Relaxed structures from a DFT study of F at the coincidence interface of Cu(111) with two sheets of graphene

They can include metastable forms and reference structures, such as a clean host or a free molecule. Learned potentials proposed many of the starting structures, and made any amorphous part.

A periodic cell (C52Cu84F), relaxed in r2SCAN+rVV10 with the first 38 atoms held:
137
Lattice="7.5521 4.3602 0 -7.5521 4.3602 0 0 0 22.0995" pbc="T T T"
C -0.976 0.972 15.995
C 1.734 1.643 15.992
C 3.09 1.979 15.993
C -0.589 2.314 15.988
C 0.766 2.649 15.987
C -2.912 2.985 15.992
C -1.557 3.321 15.987
C 3.477 3.32 15.992
C -5.236 3.655 15.992
C 4.833 3.656 15.995
C -3.881 3.991 15.993
C 1.154 3.991 15.98
C 2.509 4.326 15.987
C -6.204 4.662 15.993
C -1.17 4.662 15.98
C 0.186 4.997 15.978
C 5.22 4.997 15.995
C -3.493 5.333 15.992
C -2.138 5.668 15.987
C 2.897 5.668 15.988
C 4.252 6.003 15.995
C 0.573 6.339 15.98
C 1.929 6.674 15.987
C -1.75 7.01 15.988
C -0.395 7.345 15.987
C -0.008 8.686 15.992
Cu -1.072 1.363 19.25
Cu 5.219 3.543 19.25
Cu 3.962 5.725 19.25
Cu 1.446 1.365 19.251
Cu -4.851 3.544 19.251
Cu -2.331 3.541 19.253
Cu 0.188 3.544 19.256
Cu 2.705 3.545 19.253
Cu -3.59 5.722 19.251
Cu -1.074 5.722 19.256
Cu 1.443 5.726 19.256
Cu 0.183 7.905 19.253
Cu -2.328 2.088 1.214
Cu 0.191 2.09 1.212
Cu 2.711 2.089 1.214
Cu -6.101 4.268 1.212
Cu -3.585 4.269 1.213
Cu -1.07 4.266 1.215
Cu 1.451 4.267 1.214
Cu 3.968 4.27 1.213
Cu 6.483 4.268 1.212
Cu -2.323 6.447 1.213
Cu 0.191 6.447 1.216
Cu 2.706 6.447 1.214
Cu -1.069 1.358 3.252
Cu 1.45 1.359 3.252
Cu -4.844 3.537 3.258
Cu -2.33 3.54 3.26
Cu 0.19 3.539 3.258
Cu 2.711 3.539 3.26
Cu 5.224 3.537 3.258
Cu -3.583 5.72 3.259
Cu -1.068 5.715 3.26
Cu 1.449 5.715 3.26
Cu 3.964 5.72 3.26
Cu 0.19 7.898 3.252
Cu 0.19 0.629 5.291
Cu -3.587 2.81 5.311
Cu -1.07 2.806 5.296
Cu 1.45 2.807 5.296
Cu 3.967 2.808 5.312
Cu -4.845 4.99 5.295
Cu -2.327 4.987 5.311
Cu 0.191 4.986 5.311
Cu 2.707 4.989 5.31
Cu 5.225 4.99 5.295
Cu -1.067 7.168 5.295
Cu 1.446 7.169 5.295
Cu -2.332 2.087 7.343
Cu 0.194 2.076 7.338
Cu 2.722 2.086 7.343
Cu -1.069 4.248 7.343
Cu 1.458 4.249 7.343
Cu -6.104 4.264 7.335
Cu -3.59 4.272 7.342
Cu 3.979 4.271 7.339
Cu 6.492 4.265 7.335
Cu -2.31 6.443 7.341
Cu 0.194 6.43 7.341
Cu 2.697 6.443 7.34
Cu -1.176 1.416 9.338
Cu 1.567 1.419 9.336
Cu 0.193 7.763 9.331
Cu -4.816 3.518 9.355
Cu 5.206 3.518 9.354
Cu -2.341 3.556 9.385
Cu 0.195 3.561 9.359
Cu 2.731 3.554 9.383
Cu -3.553 5.716 9.386
Cu -1.075 5.686 9.384
Cu 1.465 5.686 9.385
Cu 3.942 5.715 9.38
F 0.206 0.622 10.547
C -4.336 2.701 12.713
C -2.978 3.035 12.713
C 3.41 3.371 12.721
C -0.268 3.705 12.747
C 1.087 4.042 12.733
C -2.593 4.377 12.701
C -1.236 4.712 12.708
C 3.799 4.712 12.717
C -3.562 5.384 12.71
C 1.474 5.384 12.711
C 2.83 5.719 12.707
C -0.849 6.054 12.732
C -3.173 6.725 12.718
C 1.666 1.694 12.829
C -2.01 2.029 12.77
C -0.654 2.363 12.823
C 2.054 3.035 12.752
C -5.305 3.707 12.77
C 6.124 4.041 12.829
C -4.918 5.049 12.77
C 5.155 5.047 12.774
C 0.506 6.391 12.753
C -1.817 7.061 12.752
C 0.892 7.732 12.831
C 0.313 1.36 12.911
C 7.477 4.375 12.914
Cu 0.186 0.635 21.275
Cu -3.593 2.814 21.275
Cu -1.074 2.813 21.274
Cu 1.446 2.813 21.275
Cu 3.963 2.814 21.275
Cu -4.849 4.995 21.274
Cu -2.333 4.993 21.275
Cu 0.185 4.993 21.279
Cu 2.703 4.994 21.274
Cu 5.221 4.995 21.272
Cu -1.073 7.175 21.274
Cu 1.443 7.175 21.275

A periodic cell (C52Cu84F), relaxed in r2SCAN+rVV10 with the first 38 atoms held:
137
Lattice="7.5521 4.3602 0 -7.5521 4.3602 0 0 0 22.0995" pbc="T T T"
C -0.976 0.972 15.995
C 1.734 1.643 15.992
C 3.09 1.979 15.993
C -0.589 2.314 15.988
C 0.766 2.649 15.987
C -2.912 2.985 15.992
C -1.557 3.321 15.987
C 3.477 3.32 15.992
C -5.236 3.655 15.992
C 4.833 3.656 15.995
C -3.881 3.991 15.993
C 1.154 3.991 15.98
C 2.509 4.326 15.987
C -6.204 4.662 15.993
C -1.17 4.662 15.98
C 0.186 4.997 15.978
C 5.22 4.997 15.995
C -3.493 5.333 15.992
C -2.138 5.668 15.987
C 2.897 5.668 15.988
C 4.252 6.003 15.995
C 0.573 6.339 15.98
C 1.929 6.674 15.987
C -1.75 7.01 15.988
C -0.395 7.345 15.987
C -0.008 8.686 15.992
Cu -1.072 1.363 19.25
Cu 5.219 3.543 19.25
Cu 3.962 5.725 19.25
Cu 1.446 1.365 19.251
Cu -4.851 3.544 19.251
Cu -2.331 3.541 19.253
Cu 0.188 3.544 19.256
Cu 2.705 3.545 19.253
Cu -3.59 5.722 19.251
Cu -1.074 5.722 19.256
Cu 1.443 5.726 19.256
Cu 0.183 7.905 19.253
Cu -2.329 2.092 1.212
Cu 0.19 2.094 1.214
Cu 2.709 2.094 1.211
Cu -6.103 4.273 1.212
Cu -3.584 4.271 1.211
Cu -1.068 4.274 1.214
Cu 1.449 4.271 1.214
Cu 3.969 4.272 1.212
Cu 6.486 4.276 1.212
Cu -2.324 6.453 1.213
Cu 0.194 6.453 1.214
Cu 2.709 6.451 1.214
Cu -1.07 1.367 3.259
Cu 1.449 1.366 3.251
Cu -4.844 3.544 3.251
Cu -2.326 3.544 3.257
Cu 0.188 3.547 3.259
Cu 2.708 3.546 3.257
Cu 5.229 3.546 3.258
Cu -3.583 5.726 3.25
Cu -1.065 5.727 3.259
Cu 1.45 5.722 3.26
Cu 3.967 5.721 3.258
Cu 0.19 7.905 3.258
Cu 0.192 0.64 5.294
Cu -3.588 2.818 5.293
Cu -1.069 2.82 5.31
Cu 1.449 2.816 5.294
Cu 3.969 2.816 5.293
Cu -4.843 4.998 5.289
Cu -2.326 4.999 5.294
Cu 0.192 4.998 5.31
Cu 2.709 4.996 5.31
Cu 5.226 4.999 5.308
Cu -1.066 7.179 5.311
Cu 1.451 7.178 5.295
Cu -2.336 2.096 7.338
Cu 0.186 2.1 7.34
Cu 2.713 2.088 7.334
Cu -6.093 4.276 7.334
Cu -3.586 4.276 7.334
Cu -1.071 4.284 7.342
Cu 1.449 4.261 7.342
Cu 3.977 4.261 7.338
Cu 6.499 4.285 7.338
Cu 2.712 6.442 7.34
Cu -2.311 6.459 7.34
Cu 0.209 6.456 7.342
Cu 1.342 1.429 9.333
Cu -4.839 3.417 9.332
Cu -3.466 5.794 9.332
Cu -1.092 1.373 9.378
Cu -2.299 3.534 9.353
Cu 0.179 3.57 9.386
Cu 2.715 3.573 9.353
Cu 5.251 3.57 9.38
Cu -1.034 5.731 9.386
Cu 1.443 5.7 9.386
Cu 3.983 5.699 9.378
Cu 0.173 7.894 9.356
F -4.83 5.004 10.543
C -2.032 1.948 12.713
C -0.675 2.282 12.725
C -0.29 3.624 12.712
C 1.067 3.958 12.717
C 6.101 3.959 12.712
C -1.258 4.631 12.723
C 3.777 4.63 12.713
C 5.133 4.966 12.707
C 1.454 5.301 12.71
C 2.809 5.638 12.725
C -0.87 5.973 12.715
C 0.487 6.308 12.717
C -1.84 6.978 12.729
C 0.294 1.276 12.781
C -4.356 2.62 12.784
C -3 2.955 12.761
C 2.034 2.951 12.781
C 3.389 3.288 12.76
C -2.614 4.297 12.789
C -3.195 6.641 12.792
C 0.875 7.65 12.778
C -0.095 8.655 12.755
C 1.647 1.611 12.862
C -5.323 3.625 12.862
C -4.937 4.966 12.932
C -3.581 5.302 12.875
Cu 0.186 0.638 21.273
Cu -3.592 2.816 21.273
Cu -1.074 2.816 21.276
Cu 1.445 2.816 21.275
Cu 3.963 2.815 21.273
Cu -4.849 4.997 21.275
Cu -2.333 4.997 21.275
Cu 0.186 4.997 21.277
Cu 2.703 4.996 21.276
Cu 5.221 4.996 21.272
Cu -1.072 7.178 21.276
Cu 1.445 7.178 21.275

A periodic cell (C52Cu83F), relaxed in r2SCAN+rVV10 with the first 38 atoms held:
136
Lattice="7.5521 4.3602 0 -7.5521 4.3602 0 0 0 22.0995" pbc="T T T"
C -0.976 0.972 15.995
C 1.734 1.643 15.992
C 3.09 1.979 15.993
C -0.589 2.314 15.988
C 0.766 2.649 15.987
C -2.912 2.985 15.992
C -1.557 3.321 15.987
C 3.477 3.32 15.992
C -5.236 3.655 15.992
C 4.833 3.656 15.995
C -3.881 3.991 15.993
C 1.154 3.991 15.98
C 2.509 4.326 15.987
C -6.204 4.662 15.993
C -1.17 4.662 15.98
C 0.186 4.997 15.978
C 5.22 4.997 15.995
C -3.493 5.333 15.992
C -2.138 5.668 15.987
C 2.897 5.668 15.988
C 4.252 6.003 15.995
C 0.573 6.339 15.98
C 1.929 6.674 15.987
C -1.75 7.01 15.988
C -0.395 7.345 15.987
C -0.008 8.686 15.992
Cu -1.072 1.363 19.25
Cu 5.219 3.543 19.25
Cu 3.962 5.725 19.25
Cu 1.446 1.365 19.251
Cu -4.851 3.544 19.251
Cu -2.331 3.541 19.253
Cu 0.188 3.544 19.256
Cu 2.705 3.545 19.253
Cu -3.59 5.722 19.251
Cu -1.074 5.722 19.256
Cu 1.443 5.726 19.256
Cu 0.183 7.905 19.253
Cu -2.327 2.091 1.226
Cu 0.19 2.092 1.229
Cu 2.707 2.095 1.229
Cu -6.102 4.274 1.231
Cu -3.585 4.27 1.229
Cu -1.069 4.272 1.23
Cu 1.448 4.274 1.228
Cu 3.966 4.272 1.228
Cu 6.483 4.274 1.229
Cu -2.328 6.452 1.227
Cu 0.191 6.452 1.231
Cu 2.706 6.453 1.229
Cu -1.07 1.368 3.283
Cu 1.449 1.366 3.283
Cu -4.845 3.545 3.283
Cu -2.327 3.544 3.28
Cu 0.192 3.544 3.277
Cu 2.707 3.547 3.279
Cu 5.224 3.543 3.278
Cu -3.589 5.724 3.278
Cu -1.071 5.726 3.279
Cu 1.449 5.724 3.285
Cu 3.965 5.728 3.276
Cu 0.189 7.906 3.279
Cu 0.193 0.638 5.33
Cu -3.582 2.816 5.334
Cu -1.063 2.824 5.338
Cu 1.449 2.824 5.335
Cu 3.964 2.815 5.327
Cu -4.85 4.996 5.336
Cu -2.331 4.997 5.329
Cu 0.187 5 5.324
Cu 2.714 5 5.338
Cu 5.224 4.995 5.321
Cu -1.07 7.178 5.33
Cu 1.448 7.182 5.331
Cu -2.323 2.082 7.362
Cu 0.198 2.079 7.374
Cu 2.71 2.089 7.368
Cu -6.127 4.26 7.412
Cu -3.588 4.273 7.368
Cu -1.068 4.286 7.387
Cu 1.442 4.28 7.366
Cu 3.978 4.264 7.383
Cu 6.5 4.269 7.373
Cu -2.316 6.457 7.375
Cu 0.195 6.468 7.377
Cu 2.697 6.465 7.373
Cu -1.07 1.402 9.371
Cu 1.46 1.379 9.389
Cu -4.832 3.547 9.388
Cu -2.329 3.547 9.408
Cu 0.204 3.533 9.406
Cu 2.711 3.542 9.408
Cu 5.183 3.587 9.406
Cu -3.601 5.714 9.39
Cu -1.053 5.665 9.413
Cu 1.479 5.704 9.376
Cu 3.962 5.743 9.399
F -0.669 7.409 10.238
C 0.293 1.293 12.694
C 1.649 1.63 12.672
C -2.03 1.965 12.701
C -0.675 2.301 12.692
C -4.353 2.636 12.681
C -2.998 2.972 12.684
C 2.037 2.972 12.672
C 3.392 3.308 12.691
C -5.323 3.642 12.679
C -0.287 3.642 12.684
C 1.068 3.978 12.679
C -2.611 4.313 12.687
C 7.458 4.313 12.732
C 3.78 4.649 12.7
C -1.255 4.65 12.7
C -4.934 4.984 12.671
C 5.136 4.983 12.722
C -3.579 5.32 12.682
C 1.455 5.32 12.687
C 2.811 5.655 12.686
C -0.868 5.991 12.734
C 0.487 6.326 12.718
C -3.19 6.661 12.707
C -1.836 6.997 12.75
C 0.874 7.667 12.715
C 6.103 3.978 12.754
Cu 0.186 0.636 21.282
Cu -3.592 2.816 21.281
Cu -1.074 2.815 21.282
Cu 1.445 2.817 21.283
Cu 3.961 2.816 21.281
Cu -4.849 4.997 21.283
Cu -2.333 4.995 21.283
Cu 0.184 4.997 21.285
Cu 2.702 4.997 21.282
Cu 5.22 4.996 21.279
Cu -1.074 7.177 21.285
Cu 1.443 7.179 21.284

A periodic cell (C52Cu84F), relaxed in r2SCAN+rVV10 with the first 38 atoms held:
137
Lattice="7.5521 4.3602 0 -7.5521 4.3602 0 0 0 22.0995" pbc="T T T"
C -0.976 0.972 15.995
C 1.734 1.643 15.992
C 3.09 1.979 15.993
C -0.589 2.314 15.988
C 0.766 2.649 15.987
C -2.912 2.985 15.992
C -1.557 3.321 15.987
C 3.477 3.32 15.992
C -5.236 3.655 15.992
C 4.833 3.656 15.995
C -3.881 3.991 15.993
C 1.154 3.991 15.98
C 2.509 4.326 15.987
C -6.204 4.662 15.993
C -1.17 4.662 15.98
C 0.186 4.997 15.978
C 5.22 4.997 15.995
C -3.493 5.333 15.992
C -2.138 5.668 15.987
C 2.897 5.668 15.988
C 4.252 6.003 15.995
C 0.573 6.339 15.98
C 1.929 6.674 15.987
C -1.75 7.01 15.988
C -0.395 7.345 15.987
C -0.008 8.686 15.992
Cu -1.072 1.363 19.25
Cu 5.219 3.543 19.25
Cu 3.962 5.725 19.25
Cu 1.446 1.365 19.251
Cu -4.851 3.544 19.251
Cu -2.331 3.541 19.253
Cu 0.188 3.544 19.256
Cu 2.705 3.545 19.253
Cu -3.59 5.722 19.251
Cu -1.074 5.722 19.256
Cu 1.443 5.726 19.256
Cu 0.183 7.905 19.253
Cu -2.333 2.088 1.211
Cu 0.184 2.09 1.213
Cu 2.703 2.089 1.212
Cu -6.109 4.27 1.212
Cu -3.591 4.269 1.209
Cu -1.072 4.269 1.213
Cu 1.445 4.268 1.213
Cu 3.962 4.268 1.212
Cu 6.479 4.27 1.212
Cu -2.331 6.45 1.212
Cu 2.702 6.448 1.212
Cu 0.187 6.45 1.213
Cu -1.077 1.359 3.257
Cu 1.439 1.361 3.254
Cu -4.854 3.54 3.252
Cu -2.336 3.539 3.252
Cu 0.183 3.541 3.258
Cu 2.699 3.54 3.257
Cu 5.218 3.54 3.256
Cu -3.594 5.719 3.252
Cu -1.075 5.721 3.255
Cu 1.44 5.719 3.258
Cu 3.958 5.717 3.253
Cu 0.181 7.9 3.258
Cu 0.179 0.632 5.301
Cu -3.598 2.809 5.292
Cu -1.081 2.812 5.297
Cu 1.438 2.81 5.303
Cu 3.956 2.809 5.297
Cu -4.857 4.991 5.292
Cu -2.338 4.99 5.294
Cu 0.178 4.991 5.305
Cu 2.697 4.99 5.302
Cu 5.213 4.991 5.301
Cu -1.08 7.17 5.304
Cu 1.437 7.171 5.298
Cu -2.34 2.083 7.337
Cu 0.175 2.089 7.335
Cu 2.696 2.082 7.34
Cu -6.116 4.268 7.338
Cu -3.596 4.264 7.331
Cu -1.077 4.268 7.341
Cu 1.44 4.263 7.337
Cu 3.957 4.256 7.334
Cu 6.474 4.266 7.333
Cu -2.333 6.443 7.34
Cu 0.186 6.448 7.338
Cu 2.698 6.441 7.338
Cu -4.952 3.482 9.333
Cu -2.251 3.487 9.337
Cu -3.594 5.816 9.34
Cu -1.071 1.34 9.374
Cu 1.408 1.374 9.354
Cu 0.198 3.538 9.382
Cu 2.687 3.55 9.38
Cu 5.226 3.553 9.377
Cu -1.051 5.734 9.359
Cu 1.427 5.697 9.384
Cu 3.953 5.681 9.351
Cu 0.158 7.899 9.379
F -3.612 4.251 10.595
C 0.346 1.358 12.725
C -0.623 2.365 12.74
C 2.088 3.036 12.728
C 3.443 3.371 12.741
C -0.236 3.707 12.736
C 1.119 4.042 12.703
C 6.154 4.042 12.716
C 7.51 4.377 12.721
C 3.831 4.713 12.733
C 5.186 5.049 12.737
C 1.507 5.384 12.711
C 2.864 5.721 12.746
C -0.817 6.054 12.744
C 0.539 6.39 12.718
C -1.786 7.06 12.749
C 0.928 7.732 12.741
C 1.702 1.692 12.759
C -1.979 2.031 12.777
C -4.301 2.7 12.829
C -5.27 3.707 12.822
C -1.206 4.712 12.793
C -4.883 5.049 12.849
C -3.141 6.723 12.795
C -2.945 3.036 12.865
C -2.557 4.378 12.894
C -3.527 5.386 12.888
Cu 0.182 0.636 21.273
Cu -3.594 2.813 21.273
Cu -1.077 2.814 21.274
Cu 1.442 2.814 21.275
Cu 3.959 2.813 21.273
Cu -4.853 4.995 21.273
Cu -2.334 4.994 21.275
Cu 0.183 4.995 21.277
Cu 2.701 4.994 21.274
Cu 5.217 4.994 21.272
Cu -1.076 7.176 21.275
Cu 1.442 7.176 21.274

A periodic cell (C52Cu84F), relaxed in r2SCAN+rVV10 with the first 38 atoms held:
137
Lattice="7.5521 4.3602 0 -7.5521 4.3602 0 0 0 22.0995" pbc="T T T"
C -0.976 0.972 15.995
C 1.734 1.643 15.992
C 3.09 1.979 15.993
C -0.589 2.314 15.988
C 0.766 2.649 15.987
C -2.912 2.985 15.992
C -1.557 3.321 15.987
C 3.477 3.32 15.992
C -5.236 3.655 15.992
C 4.833 3.656 15.995
C -3.881 3.991 15.993
C 1.154 3.991 15.98
C 2.509 4.326 15.987
C -6.204 4.662 15.993
C -1.17 4.662 15.98
C 0.186 4.997 15.978
C 5.22 4.997 15.995
C -3.493 5.333 15.992
C -2.138 5.668 15.987
C 2.897 5.668 15.988
C 4.252 6.003 15.995
C 0.573 6.339 15.98
C 1.929 6.674 15.987
C -1.75 7.01 15.988
C -0.395 7.345 15.987
C -0.008 8.686 15.992
Cu -1.072 1.363 19.25
Cu 5.219 3.543 19.25
Cu 3.962 5.725 19.25
Cu 1.446 1.365 19.251
Cu -4.851 3.544 19.251
Cu -2.331 3.541 19.253
Cu 0.188 3.544 19.256
Cu 2.705 3.545 19.253
Cu -3.59 5.722 19.251
Cu -1.074 5.722 19.256
Cu 1.443 5.726 19.256
Cu 0.183 7.905 19.253
Cu -2.321 2.097 1.211
Cu 0.197 2.098 1.209
Cu 2.716 2.097 1.211
Cu -6.097 4.277 1.212
Cu -3.581 4.277 1.212
Cu -1.063 4.278 1.213
Cu 1.456 4.278 1.212
Cu 3.975 4.278 1.21
Cu 6.49 4.277 1.211
Cu -2.32 6.457 1.212
Cu 0.196 6.457 1.213
Cu 2.714 6.458 1.212
Cu -1.06 1.372 3.252
Cu 1.458 1.372 3.251
Cu -4.835 3.551 3.257
Cu -2.32 3.553 3.253
Cu 0.199 3.552 3.252
Cu 2.719 3.553 3.252
Cu 5.234 3.552 3.257
Cu -3.576 5.733 3.255
Cu -1.06 5.733 3.257
Cu 1.459 5.733 3.255
Cu 3.975 5.732 3.256
Cu 0.199 7.91 3.253
Cu 0.202 0.646 5.292
Cu -3.573 2.828 5.302
Cu -1.058 2.828 5.292
Cu 1.461 2.827 5.292
Cu 3.977 2.827 5.3
Cu -4.834 5.008 5.295
Cu -2.316 5.007 5.301
Cu 0.202 5.006 5.295
Cu 2.719 5.006 5.3
Cu 5.237 5.008 5.297
Cu -1.056 7.188 5.302
Cu 1.46 7.188 5.301
Cu -2.308 2.107 7.341
Cu 0.209 2.104 7.331
Cu 2.728 2.107 7.336
Cu -6.086 4.282 7.337
Cu -3.573 4.288 7.334
Cu -1.054 4.286 7.337
Cu 1.471 4.285 7.335
Cu 3.99 4.288 7.33
Cu 6.505 4.284 7.341
Cu -2.308 6.465 7.333
Cu 0.209 6.458 7.334
Cu 2.726 6.465 7.332
Cu -1.134 1.33 9.347
Cu 1.563 1.324 9.332
Cu 2.76 3.575 9.349
Cu 0.21 3.669 9.329
Cu -4.814 3.539 9.377
Cu 5.238 3.543 9.374
Cu -2.337 3.575 9.354
Cu -3.544 5.74 9.378
Cu 3.968 5.738 9.375
Cu -1.059 5.759 9.378
Cu 1.481 5.756 9.377
Cu 0.212 7.887 9.353
F 0.236 2.129 10.592
C -4.334 2.635 12.714
C 3.409 3.305 12.732
C -5.302 3.641 12.738
C -2.592 4.312 12.74
C 3.798 4.647 12.723
C -3.561 5.319 12.723
C 1.474 5.316 12.724
C 2.83 5.653 12.713
C -0.849 5.988 12.718
C 0.506 6.325 12.718
C -3.173 6.66 12.716
C -1.817 6.996 12.713
C 0.894 7.667 12.746
C -2.009 1.964 12.82
C -2.978 2.97 12.753
C 2.054 2.969 12.802
C -0.27 3.64 12.848
C 1.085 3.976 12.798
C 6.123 3.977 12.763
C -1.236 4.645 12.761
C -4.917 4.984 12.768
C 5.154 4.983 12.767
C -0.074 8.674 12.817
C 0.313 1.291 12.917
C 1.668 1.627 12.855
C -0.658 2.299 12.914
Cu 0.189 0.639 21.273
Cu -3.589 2.819 21.273
Cu -1.071 2.819 21.274
Cu 1.449 2.819 21.275
Cu 3.966 2.818 21.273
Cu -4.847 4.999 21.273
Cu -2.33 4.998 21.275
Cu 0.188 4.998 21.276
Cu 2.707 5 21.274
Cu 5.224 5 21.271
Cu -1.071 7.179 21.274
Cu 1.446 7.179 21.275

A slab (C52Cu84F), relaxed in r2SCAN+rVV10 with the first 38 atoms held:
137
Lattice="7.5521 4.3602 0 -7.5521 4.3602 0 0 0 31.86" pbc="T T F"
C -0.976 0.972 9.832
C 1.734 1.643 9.83
C 3.09 1.979 9.83
C -0.589 2.314 9.825
C 0.766 2.649 9.824
C -2.912 2.985 9.829
C -1.557 3.321 9.824
C 3.477 3.32 9.829
C -5.236 3.655 9.83
C 4.833 3.656 9.832
C -3.881 3.991 9.83
C 1.154 3.991 9.818
C 2.509 4.326 9.824
C -6.204 4.662 9.83
C -1.17 4.662 9.818
C 0.186 4.997 9.815
C 5.22 4.997 9.832
C -3.493 5.333 9.83
C -2.138 5.668 9.824
C 2.897 5.668 9.825
C 4.252 6.003 9.832
C 0.573 6.339 9.818
C 1.929 6.674 9.824
C -1.75 7.01 9.825
C -0.395 7.345 9.824
C -0.008 8.686 9.829
Cu -1.072 1.363 13.087
Cu 1.446 1.365 13.088
Cu -4.851 3.544 13.088
Cu -2.331 3.541 13.09
Cu 0.188 3.544 13.093
Cu 2.705 3.545 13.09
Cu 5.219 3.543 13.087
Cu -3.59 5.722 13.088
Cu -1.074 5.722 13.093
Cu 1.443 5.726 13.093
Cu 3.962 5.725 13.087
Cu 0.183 7.905 13.09
C 0.326 1.353 6.468
C 1.681 1.688 6.468
C -1.998 2.024 6.468
C -0.643 2.359 6.468
C -4.322 2.694 6.468
C -2.966 3.03 6.468
C 2.068 3.03 6.468
C 3.424 3.365 6.468
C -5.29 3.701 6.468
C -0.255 3.701 6.467
C 1.1 4.036 6.467
C 6.135 4.036 6.468
C -2.579 4.371 6.468
C 7.49 4.371 6.468
C -1.224 4.707 6.467
C 3.811 4.707 6.468
C -4.903 5.042 6.468
C 5.167 5.042 6.469
C -3.547 5.378 6.468
C 1.487 5.377 6.467
C 2.843 5.713 6.468
C -0.836 6.048 6.467
C 0.519 6.384 6.467
C -3.16 6.719 6.468
C -1.805 7.055 6.468
C 0.906 7.725 6.468
Cu 0.185 0.637 15.126
Cu -3.592 2.817 15.126
Cu -1.073 2.816 15.126
Cu 1.444 2.816 15.126
Cu 3.961 2.816 15.126
Cu -4.85 4.997 15.124
Cu -2.333 4.996 15.126
Cu 0.185 4.997 15.132
Cu 2.702 4.997 15.126
Cu 5.219 4.997 15.123
Cu -1.075 7.177 15.126
Cu 1.443 7.177 15.127
Cu -2.327 2.092 17.175
Cu 0.19 2.093 17.177
Cu 2.706 2.092 17.176
Cu -6.103 4.273 17.176
Cu -3.586 4.274 17.176
Cu -1.071 4.272 17.179
Cu 1.45 4.272 17.178
Cu 3.966 4.273 17.175
Cu 6.482 4.272 17.175
Cu -2.327 6.453 17.177
Cu 0.189 6.455 17.178
Cu 2.707 6.453 17.176
Cu -1.07 1.366 19.232
Cu 1.448 1.366 19.232
Cu -4.846 3.545 19.232
Cu -2.332 3.543 19.236
Cu 0.188 3.547 19.233
Cu 2.709 3.544 19.235
Cu 5.224 3.546 19.232
Cu -3.586 5.725 19.233
Cu -1.069 5.725 19.233
Cu 1.447 5.725 19.232
Cu 3.964 5.726 19.232
Cu 0.188 7.909 19.235
Cu 0.189 0.649 21.295
Cu -3.597 2.813 21.297
Cu -1.07 2.823 21.289
Cu 1.447 2.824 21.289
Cu 3.974 2.814 21.295
Cu -4.846 5 21.284
Cu -2.325 4.997 21.288
Cu 0.189 4.999 21.295
Cu 2.702 4.997 21.289
Cu 5.224 4.998 21.284
Cu -1.066 7.176 21.289
Cu 1.443 7.177 21.289
Cu -2.323 2.094 23.325
Cu 2.708 2.094 23.325
Cu -6.1 4.273 23.325
Cu -3.583 4.275 23.325
Cu 3.968 4.276 23.325
Cu 6.485 4.273 23.325
Cu 0.192 2.112 23.359
Cu -1.06 4.278 23.361
Cu 1.444 4.278 23.362
Cu -2.31 6.445 23.359
Cu 0.192 6.446 23.362
Cu 2.694 6.446 23.36
Cu 2.741 3.529 25.349
Cu 0.192 7.944 25.349
Cu -1.078 1.358 25.369
Cu 1.462 1.358 25.369
Cu -2.358 3.529 25.351
Cu 0.191 3.478 25.421
Cu -4.84 3.562 25.37
Cu 5.224 3.562 25.369
Cu -3.598 5.722 25.369
Cu 3.982 5.722 25.37
Cu -1.127 5.761 25.421
Cu 1.512 5.763 25.423
F 0.195 5.002 26.796
